DFT results

formula & system & functional & remark & result \\
\hline
amorphous oxide with a metal composition of In:Ga:Zn = 1:3:6 & O atom (neighbours Zn at 1.85 Å (which has 3 O), Ga at 1.96 Å (5 O), Zn at 1.98 Å (4 O), Zn at 2.10 Å (4 O); 3.27 Å from the defect) at an O vacancy (charge 0; the missing O was bonded to 4 Zn; nearest metals Zn at 1.6 Å, Zn at 1.8 Å, Zn at 1.9 Å, Zn at 2.6 Å and Ga at 3.5 Å), 1 eV broadening, energy scale calibrated to ZnO's measured peak & r²SCAN with a full core hole & such values missed their lab check; a learned potential made the glass & rising-edge energy at 0.25 Mb in the O K-edge absorption spectrum 532.01 eV; E$_{centroid}$ (O K-edge XAS, 528–548 eV) 539.28 eV; energy position of peak 1 of 3 in the O K-edge X-ray absorption near-edge structure 534.1 eV; O K-edge absorption peak energy (2nd of 3 peaks) 539.9 eV; O K-edge XANES peak position (peak 3 of 3) 544.0 eV \\
a-InGaZnO$_4$ at a low density of 5.53 g/cm³ & O atom (neighbours Ga at 1.91 Å (which has 4 O), Zn at 1.98 Å (4 O), Zn at 2.12 Å (4 O), Zn at 2.13 Å (5 O); 2.46 Å from the defect) at an O vacancy (charge +2; the missing O was bonded to 1 In, 1 Ga and 2 Zn; nearest metals Zn at 1.5 Å, Ga at 2.3 Å, In at 2.4 Å, Ga at 3.2 Å and Zn at 3.3 Å), 1 eV broadening, energy scale calibrated to ZnO's measured peak & r²SCAN with half a core hole & such values missed their lab check; a learned potential made the glass & rising-edge energy at 0.25 Mb in the O K-edge absorption spectrum 531.95 eV; E$_{centroid}$ (O K-edge XAS, 528–548 eV) 538.60 eV; energy position of peak 1 of 2 in the O K-edge X-ray absorption near-edge structure 536.1 eV; O K-edge absorption peak energy (2nd of 2 peaks) 538.7 eV \\
amorphous oxide with a metal composition of In:Ga:Zn = 5:1:6 & O atom (neighbours Zn at 1.94 Å (which has 4 O), Zn at 2.08 Å (5 O), In at 2.12 Å (6 O)), defect-free, quenched sample 7, 1 eV broadening, energy scale calibrated to ZnO's measured peak & r²SCAN with a full core hole & such values missed their lab check; a learned potential made the glass & rising-edge energy at 0.25 Mb in the O K-edge absorption spectrum 531.56 eV; E$_{centroid}$ (O K-edge XAS, 528–548 eV) 538.27 eV; energy position of peak 1 of 4 in the O K-edge X-ray absorption near-edge structure 533.6 eV; O K-edge absorption peak energy (2nd of 4 peaks) 537.4 eV; O K-edge XANES peak position (peak 3 of 4) 539.7 eV; position of the 4th of 4 absorption peaks at the O K edge 546.8 eV \\
amorphous ternary oxide containing indium and zinc in a mole ratio of 2 to 1 & O atom (neighbours Zn at 1.94 Å (which has 4 O), In at 2.15 Å (6 O), Zn at 2.21 Å (5 O), In at 2.23 Å (5 O)), defect-free, quenched sample 4, 1 eV broadening, energy scale calibrated to ZnO's measured peak & r²SCAN with half a core hole & such values missed their lab check; a learned potential made the glass & rising-edge energy at 0.25 Mb in the O K-edge absorption spectrum 531.27 eV; E$_{centroid}$ (O K-edge XAS, 528–548 eV) 538.48 eV; energy position of peak 1 of 4 in the O K-edge X-ray absorption near-edge structure 533.1 eV; O K-edge absorption peak energy (2nd of 4 peaks) 536.2 eV; O K-edge XANES peak position (peak 3 of 4) 537.9 eV; position of the 4th of 4 absorption peaks at the O K edge 542.7 eV \\
amorphous ternary oxide containing gallium and zinc in a mole ratio of 1 to 5 & O atom (neighbours Ga at 1.88 Å (which has 4 O), Zn at 1.96 Å (4 O), Zn at 2.09 Å (4 O), Zn at 2.18 Å (4 O); 2.66 Å from the defect) at an O vacancy (charge +2; the missing O was bonded to 1 Ga and 2 Zn; nearest metals Zn at 2.3 Å, Zn at 2.6 Å, Zn at 2.7 Å, Zn at 2.7 Å and Ga at 3.1 Å), 1 eV broadening, energy scale calibrated to ZnO's measured peak & r²SCAN with half a core hole & such values missed their lab check; a learned potential made the glass; includes a lasting rearrangement of the glass & rising-edge energy at 0.25 Mb in the O K-edge absorption spectrum 531.80 eV; E$_{centroid}$ (O K-edge XAS, 528–548 eV) 538.88 eV; energy position of peak 1 of 5 in the O K-edge X-ray absorption near-edge structure 533.4 eV; O K-edge absorption peak energy (2nd of 5 peaks) 535.0 eV; O K-edge XANES peak position (peak 3 of 5) 536.3 eV; position of the 4th of 5 absorption peaks at the O K edge 537.8 eV \\
amorphous oxide with a metal composition of In:Ga:Zn = 2:3:1 & O atom (neighbours Ga at 1.87 Å (which has 4 O), Ga at 1.88 Å (4 O), Ga at 1.92 Å (4 O); 2.9 Å from the defect) at an O vacancy (charge 0; the missing O was bonded to 1 In and 2 Ga; nearest metals Ga at 1.6 Å, In at 1.7 Å, Ga at 2.8 Å, Ga at 3.2 Å and Ga at 3.6 Å), 1 eV broadening, energy scale calibrated to ZnO's measured peak & r²SCAN with a full core hole & such values missed their lab check; a learned potential made the glass; includes a lasting rearrangement of the glass & rising-edge energy at 0.25 Mb in the O K-edge absorption spectrum 533.31 eV; E$_{centroid}$ (O K-edge XAS, 528–548 eV) 538.52 eV; energy position of peak 1 of 2 in the O K-edge X-ray absorption near-edge structure 535.5 eV; O K-edge absorption peak energy (2nd of 2 peaks) 537.8 eV \\
amorphous oxide with a metal composition of In:Ga:Zn = 4:2:3 & O atom (neighbours Ga at 1.91 Å (which has 5 O), Ga at 2.13 Å (5 O), Ga at 2.23 Å (5 O), In at 2.25 Å (5 O)), defect-free, quenched sample 6, 1 eV broadening, energy scale calibrated to ZnO's measured peak & r²SCAN with half a core hole & such values missed their lab check; a learned potential made the glass & rising-edge energy at 0.25 Mb in the O K-edge absorption spectrum 532.14 eV; E$_{centroid}$ (O K-edge XAS, 528–548 eV) 538.64 eV; energy position of peak 1 of 3 in the O K-edge X-ray absorption near-edge structure 534.9 eV; O K-edge absorption peak energy (2nd of 3 peaks) 537.4 eV; O K-edge XANES peak position (peak 3 of 3) 540.9 eV \\
amorphous ternary oxide containing indium and zinc in a mole ratio of 1 to 1 & O atom (of a hydroxyl; neighbours In at 2.08 Å (which has 5 O), In at 2.32 Å (6 O), In at 2.39 Å (6 O); H at 1.013 Å; 1.01 Å from the defect) at interstitial H (charge +1; as a hydroxyl; nearest metals Zn at 2.5 Å, In at 2.6 Å, In at 2.6 Å, In at 2.7 Å and In at 3.1 Å), 1 eV broadening, energy scale calibrated to ZnO's measured peak & r²SCAN with half a core hole & such values missed their lab check; a learned potential made the glass; includes a lasting rearrangement of the glass & rising-edge energy at 0.25 Mb in the O K-edge absorption spectrum 532.28 eV; E$_{centroid}$ (O K-edge XAS, 528–548 eV) 540.08 eV; energy position of peak 1 of 2 in the O K-edge X-ray absorption near-edge structure 535.4 eV; O K-edge absorption peak energy (2nd of 2 peaks) 542.0 eV \\
amorphous ternary oxide containing indium and gallium in a mole ratio of 2 to 1 & O atom (neighbours Ga at 2.00 Å (which has 5 O), In at 2.03 Å (5 O), In at 2.22 Å (6 O); 2.71 Å from the defect) at an O vacancy (charge 0; the missing O was bonded to 2 In and 1 Ga; nearest metals In at 1.7 Å, Ga at 1.9 Å, In at 2.4 Å, In at 3.4 Å and In at 3.4 Å), 1 eV broadening, energy scale calibrated to ZnO's measured peak & LAK with a full core hole on r²SCAN geometries & such values missed their lab check; a learned potential made the glass; it may ionize in a larger cell & rising-edge energy at 0.25 Mb in the O K-edge absorption spectrum 530.89 eV; E$_{centroid}$ (O K-edge XAS, 528–548 eV) 538.20 eV; energy position of peak 1 of 3 in the O K-edge X-ray absorption near-edge structure 533.3 eV; O K-edge absorption peak energy (2nd of 3 peaks) 537.6 eV; O K-edge XANES peak position (peak 3 of 3) 545.3 eV \\
amorphous Ga-Zn oxide (Ga:Zn = 1:1) & O atom (neighbours Ga at 1.82 Å (which has 4 O), Zn at 1.91 Å (4 O), Zn at 2.04 Å (4 O)), defect-free, quenched sample 7, 1 eV broadening, energy scale calibrated to ZnO's measured peak & r²SCAN with half a core hole & such values missed their lab check; a learned potential made the glass & rising-edge energy at 0.25 Mb in the O K-edge absorption spectrum 532.00 eV; E$_{centroid}$ (O K-edge XAS, 528–548 eV) 538.83 eV; energy position of peak 1 of 2 in the O K-edge X-ray absorption near-edge structure 537.0 eV; O K-edge absorption peak energy (2nd of 2 peaks) 544.2 eV \\
amorphous oxide with a metal composition of In:Ga:Zn = 3:2:1 & O atom (neighbours Ga at 1.82 Å (which has 4 O), Zn at 1.97 Å (5 O), In at 2.13 Å (6 O)), defect-free, quenched sample 2, 1 eV broadening, energy scale calibrated to ZnO's measured peak & r²SCAN with a full core hole & such values missed their lab check; a learned potential made the glass & rising-edge energy at 0.25 Mb in the O K-edge absorption spectrum 532.12 eV; E$_{centroid}$ (O K-edge XAS, 528–548 eV) 538.33 eV; energy position of peak 1 of 2 in the O K-edge X-ray absorption near-edge structure 534.7 eV; O K-edge absorption peak energy (2nd of 2 peaks) 538.1 eV \\
amorphous Ga-Zn oxide (Ga:Zn = 1:2) & O atom (neighbours Ga at 1.83 Å (which has 4 O), Zn at 1.90 Å (4 O), Zn at 1.96 Å (5 O)), defect-free, quenched sample 3, 1 eV broadening, energy scale calibrated to ZnO's measured peak & r²SCAN with a full core hole & such values missed their lab check; a learned potential made the glass & rising-edge energy at 0.25 Mb in the O K-edge absorption spectrum 532.09 eV; E$_{centroid}$ (O K-edge XAS, 528–548 eV) 538.41 eV; energy position of peak 1 of 3 in the O K-edge X-ray absorption near-edge structure 534.8 eV; O K-edge absorption peak energy (2nd of 3 peaks) 536.3 eV; O K-edge XANES peak position (peak 3 of 3) 542.4 eV \\
amorphous ternary oxide containing gallium and zinc in a mole ratio of 5 to 1 & O atom (neighbours Ga at 1.84 Å (which has 4 O), Ga at 1.89 Å (5 O), Zn at 2.02 Å (5 O)), defect-free, quenched sample 8, 1 eV broadening, energy scale calibrated to ZnO's measured peak & r²SCAN with half a core hole & such values missed their lab check; a learned potential made the glass & rising-edge energy at 0.25 Mb in the O K-edge absorption spectrum 532.72 eV; E$_{centroid}$ (O K-edge XAS, 528–548 eV) 538.99 eV; energy position of peak 1 of 2 in the O K-edge X-ray absorption near-edge structure 536.4 eV; O K-edge absorption peak energy (2nd of 2 peaks) 538.0 eV \\
amorphous oxide with a metal composition of In:Ga:Zn = 1:4:1 & mean spectrum of 8 random O atoms, defect-free, quenched sample 2, 1 eV broadening, energy scale calibrated to ZnO's measured peak & LAK with a full core hole on r²SCAN geometries & such values missed their lab check; a learned potential made the glass & rising-edge energy at 0.25 Mb in the O K-edge absorption spectrum 532.57 eV; E$_{centroid}$ (O K-edge XAS, 528–548 eV) 538.88 eV; O K-edge absorption peak energy (single peak) 535.0 eV \\
amorphous oxide with a metal composition of In:Ga:Zn = 1:2:1 & O atom (neighbours Ga at 1.83 Å (which has 4 O), Ga at 1.86 Å (4 O), In at 2.14 Å (6 O)), defect-free, quenched sample 6, 1 eV broadening, energy scale calibrated to ZnO's measured peak & LAK with a full core hole on r²SCAN geometries & such values missed their lab check; a learned potential made the glass & rising-edge energy at 0.25 Mb in the O K-edge absorption spectrum 532.32 eV; E$_{centroid}$ (O K-edge XAS, 528–548 eV) 538.78 eV; energy position of peak 1 of 2 in the O K-edge X-ray absorption near-edge structure 535.9 eV; O K-edge absorption peak energy (2nd of 2 peaks) 538.3 eV \\
amorphous ternary oxide containing indium and zinc in a mole ratio of 1 to 3 & O atom (neighbours Zn at 1.90 Å (which has 4 O), Zn at 1.95 Å (4 O), Zn at 2.01 Å (4 O), In at 2.16 Å (5 O)), defect-free, quenched sample 7, 1 eV broadening, energy scale calibrated to ZnO's measured peak & LAK with a full core hole on r²SCAN geometries & such values missed their lab check; a learned potential made the glass & rising-edge energy at 0.25 Mb in the O K-edge absorption spectrum 532.12 eV; E$_{centroid}$ (O K-edge XAS, 528–548 eV) 538.50 eV; energy position of peak 1 of 2 in the O K-edge X-ray absorption near-edge structure 537.0 eV; O K-edge absorption peak energy (2nd of 2 peaks) 541.6 eV \\
amorphous oxide with a metal composition of In:Ga:Zn = 1:1:2 & O atom (neighbours Ga at 1.87 Å (which has 4 O), Ga at 1.87 Å (4 O), Zn at 1.92 Å (4 O)), defect-free, quenched sample 7, rearranged to a lower form, 1 eV broadening, energy scale calibrated to ZnO's measured peak & r²SCAN with a full core hole & such values missed their lab check; a learned potential made the glass & rising-edge energy at 0.25 Mb in the O K-edge absorption spectrum 532.53 eV; E$_{centroid}$ (O K-edge XAS, 528–548 eV) 538.57 eV; energy position of peak 1 of 2 in the O K-edge X-ray absorption near-edge structure 536.3 eV; O K-edge absorption peak energy (2nd of 2 peaks) 539.3 eV \\
amorphous In-Zn oxide (In:Zn = 5:1) & O atom (of a hydroxyl; neighbours In at 2.20 Å (which has 6 O), In at 2.23 Å (6 O), In at 2.29 Å (6 O); H at 0.995 Å; 1.0 Å from the defect) at interstitial H (charge +1; as a hydroxyl; nearest metals In at 2.6 Å, In at 2.7 Å, In at 2.7 Å, In at 2.8 Å and In at 3.0 Å), 1 eV broadening, energy scale calibrated to ZnO's measured peak & r²SCAN with a full core hole & such values missed their lab check; a learned potential made the glass & rising-edge energy at 0.25 Mb in the O K-edge absorption spectrum 533.43 eV; E$_{centroid}$ (O K-edge XAS, 528–548 eV) 539.13 eV; energy position of peak 1 of 2 in the O K-edge X-ray absorption near-edge structure 535.1 eV; O K-edge absorption peak energy (2nd of 2 peaks) 539.2 eV \\
amorphous ternary oxide containing indium and gallium in a mole ratio of 1 to 2 & O atom (neighbours Ga at 1.80 Å (which has 4 O), Ga at 1.86 Å (5 O), In at 2.33 Å (6 O); 2.6 Å from the defect) at an O vacancy (charge 0; the missing O was bonded to 3 Ga; nearest metals Ga at 1.6 Å, Ga at 2.0 Å, Ga at 2.1 Å, In at 3.3 Å and Ga at 3.4 Å), 1 eV broadening, energy scale calibrated to ZnO's measured peak & r²SCAN with a full core hole & such values missed their lab check; a learned potential made the glass; includes a lasting rearrangement of the glass & rising-edge energy at 0.25 Mb in the O K-edge absorption spectrum 531.91 eV; E$_{centroid}$ (O K-edge XAS, 528–548 eV) 538.61 eV; energy position of peak 1 of 2 in the O K-edge X-ray absorption near-edge structure 534.3 eV; O K-edge absorption peak energy (2nd of 2 peaks) 538.2 eV \\
amorphous oxide with a metal composition of In:Ga:Zn = 2:1:3 & mean spectrum of 8 random O atoms, defect-free, quenched sample 2, 1 eV broadening, energy scale calibrated to ZnO's measured peak & LAK with a full core hole on r²SCAN geometries & such values missed their lab check; a learned potential made the glass & rising-edge energy at 0.25 Mb in the O K-edge absorption spectrum 531.92 eV; E$_{centroid}$ (O K-edge XAS, 528–548 eV) 538.38 eV; O K-edge absorption peak energy (single peak) 534.7 eV \\
amorphous In-Ga-Zn oxide (In:Ga:Zn = 1:3:2) & O atom (neighbours Ga at 1.89 Å (which has 5 O), Zn at 1.99 Å (4 O), Zn at 1.99 Å (4 O), Zn at 2.00 Å (4 O)), defect-free, quenched sample 8, 1 eV broadening, energy scale calibrated to ZnO's measured peak & LAK with a full core hole on r²SCAN geometries & such values missed their lab check; a learned potential made the glass & rising-edge energy at 0.25 Mb in the O K-edge absorption spectrum 532.56 eV; E$_{centroid}$ (O K-edge XAS, 528–548 eV) 538.82 eV; energy position of peak 1 of 2 in the O K-edge X-ray absorption near-edge structure 535.8 eV; O K-edge absorption peak energy (2nd of 2 peaks) 538.7 eV \\
amorphous ternary oxide containing indium and gallium in a mole ratio of 1 to 1 & O atom (neighbours Ga at 1.88 Å (which has 4 O), In at 2.08 Å (4 O), In at 2.13 Å (4 O); 2.35 Å from the defect) at an O vacancy (charge 0; the missing O was bonded to 3 In and 1 Ga; nearest metals In at 1.6 Å, In at 2.0 Å, Ga at 2.4 Å, In at 2.4 Å and In at 3.7 Å), 1 eV broadening, energy scale calibrated to ZnO's measured peak & r²SCAN with a full core hole & such values missed their lab check; a learned potential made the glass & rising-edge energy at 0.25 Mb in the O K-edge absorption spectrum 531.29 eV; E$_{centroid}$ (O K-edge XAS, 528–548 eV) 538.37 eV; energy position of peak 1 of 2 in the O K-edge X-ray absorption near-edge structure 533.1 eV; O K-edge absorption peak energy (2nd of 2 peaks) 539.0 eV \\
amorphous-phase Ga$_2$O$_3$ & O atom (neighbours Ga at 1.82 Å (which has 4 O), Ga at 1.83 Å (4 O), Ga at 2.18 Å (5 O); 2.43 Å from the defect) at an O vacancy (charge +2; the missing O was bonded to 3 Ga; nearest metals Ga at 1.9 Å, Ga at 2.1 Å, Ga at 2.4 Å, Ga at 3.5 Å and Ga at 3.5 Å), 1 eV broadening, energy scale calibrated to ZnO's measured peak & r²SCAN with a full core hole & such values missed their lab check; a learned potential made the glass & rising-edge energy at 0.25 Mb in the O K-edge absorption spectrum 531.99 eV; E$_{centroid}$ (O K-edge XAS, 528–548 eV) 538.81 eV; energy position of peak 1 of 3 in the O K-edge X-ray absorption near-edge structure 534.4 eV; O K-edge absorption peak energy (2nd of 3 peaks) 537.7 eV; O K-edge XANES peak position (peak 3 of 3) 540.4 eV \\
amorphous oxide with a metal composition of In:Ga:Zn = 3:1:1 & O atom (neighbours Ga at 1.82 Å (which has 4 O), In at 2.11 Å (6 O), In at 2.19 Å (5 O)), defect-free, quenched sample 7, 1 eV broadening, energy scale calibrated to ZnO's measured peak & r²SCAN with half a core hole & such values missed their lab check; a learned potential made the glass & rising-edge energy at 0.25 Mb in the O K-edge absorption spectrum 532.20 eV; E$_{centroid}$ (O K-edge XAS, 528–548 eV) 538.62 eV; energy position of peak 1 of 2 in the O K-edge X-ray absorption near-edge structure 534.6 eV; O K-edge absorption peak energy (2nd of 2 peaks) 539.5 eV \\